r²SCAN molecular dynamics predicts that the recoil ejection of As from the surface of GaAs(100)-(2×2), ending in As-S pairs (kick along the outward normal to the As atom, which has 2 As-Ga and 1 As-S bonds to the surface and is outermost, 1.28 nm² cell at 0 K, one trajectory after a recoil of 6.679 eV) has a restoring force on As at 14.13 fs of 3.07 eV/Å, a restoring force on As at 26.57 fs of 3.81 eV/Å, a restoring force on As at 45.19 fs of 3.59 eV/Å, a restoring force on As at 69.89 fs of 2.41 eV/Å, a restoring force on As at 120.85 fs of 0.66 eV/Å and a restoring force on As at 205.79 fs of -0.02 eV/Å.